HSE06 on r2SCAN geometries gives a Zn atom (bonded to 4 O at 1.98 to 2.09 Å) in low-density amorphous InGaZnO$_{4}$ (5.24 g/cm³) (defect-free, melt-quenched sample 2) (remark: such values missed their lab check; a learned potential made the glass) a quadrupole coupling C_Q of ⁶⁷Zn of 18.4 MHz.
r2SCAN meta-GGA gives a Zn atom (bonded to 5 O; 3.87 Å from the defect) at an O vacancy (charge 0; the missing O was bonded to 1 In and 3 Zn; nearest metals In at 1.7 Å, Zn at 1.7 Å, Zn at 1.7 Å, Zn at 2.6 Å and Zn at 3.3 Å) in amorphous In-Zn oxide (In:Zn = 1:1) (remark: such values missed their lab check; a learned potential made the glass) a quadrupole coupling C_Q of ⁶⁷Zn of -17.2 MHz and a field-gradient asymmetry η of 0.88.
r2SCAN meta-GGA gives a Zn atom (bonded to 4 O at 1.93 to 2.06 Å) in amorphous In-Ga-Zn oxide (In:Ga:Zn = 1:1:4) (defect-free, quenched sample 4) (remark: such values missed their lab check; a learned potential made the glass) a quadrupole coupling C_Q of ⁶⁷Zn of -19.6 MHz and a field-gradient asymmetry η of 0.61.
HSE06 on r2SCAN geometries gives a Zn atom (bonded to 5 O; 2.54 Å from the defect) at interstitial H (charge -1; as a hydroxyl; nearest metals Zn at 2.4 Å, Zn at 2.5 Å, Zn at 2.5 Å, Zn at 2.5 Å and Zn at 2.6 Å) in amorphous In-Zn oxide (In:Zn = 1:5) (remark: such values missed their lab check; a learned potential made the glass; it may ionize in a larger cell; metals trap two of the electrons, and in HSE06 such forms are almost never as stable as charge +1) a quadrupole coupling C_Q of ⁶⁷Zn of 25.4 MHz.
HSE06 on r2SCAN geometries predicts that a Zn atom (with a share of the trapped electrons; neighbours O at 2.02, 2.07 and 2.08 Å; nearest metal Zn at 2.51 Å; 1.6 Å from the defect) at an O vacancy (charge 0; the missing O was bonded to 2 In and 2 Zn; nearest metals Zn at 1.6 Å, Zn at 1.7 Å, In at 1.9 Å, In at 2.6 Å and Ga at 3.4 Å) in amorphous InGaZnO_x (In/Ga/Zn molar ratio 2/1/2) (remark: such values missed their lab check; a learned potential made the glass) has a quadrupole coupling C_Q of ⁶⁷Zn of 19.7 MHz and a field-gradient asymmetry η of 0.26.
LAK on r2SCAN geometries predicts that a Zn atom (bonded to 4 O; to 5 O without the defect; 3.03 Å from the defect) at an O vacancy (charge +2; the missing O was bonded to 1 In and 3 Zn; nearest metals Zn at 2.2 Å, In at 2.4 Å, Zn at 2.8 Å, Ga at 3.0 Å and Zn at 3.0 Å) in amorphous InGaZnO_x (In/Ga/Zn molar ratio 1/3/6) (remark: such values missed their lab check; a learned potential made the glass) has a quadrupole coupling C_Q of ⁶⁷Zn of 28.6 MHz.
HSE06 on r2SCAN geometries predicts that a Zn atom (bonded to 4 O; 3.06 Å from the defect) (the higher in coupling of 2 such) at an O vacancy holding one H (charge -1; as H on metal; the missing O was bonded to 2 Ga and 1 Zn; nearest metals Ga at 1.4 Å, Zn at 1.5 Å, Ga at 2.1 Å, Zn at 3.1 Å and Ga at 3.3 Å) in amorphous GaZnO_x (Ga/Zn = 2/1) (remark: such values missed their lab check; a learned potential made the glass; metals trap two of the electrons, and in HSE06 such forms are almost never as stable as charge +1; the sign means little, as η is near 1) has a quadrupole coupling C_Q of ⁶⁷Zn of 26.0 MHz.
LAK on r2SCAN geometries predicts that a Zn atom (bonded to 4 O; 3.57 Å from the defect) at an O vacancy (charge 0; the missing O was bonded to 1 Ga and 2 Zn; nearest metals Ga at 1.5 Å, Zn at 1.6 Å, Zn at 2.0 Å, Zn at 3.5 Å and Zn at 3.6 Å) in amorphous InGaZnO_x (In/Ga/Zn molar ratio 1/1/2) (remark: such values missed their lab check; a learned potential made the glass) has a quadrupole coupling C_Q of ⁶⁷Zn of -15.6 MHz.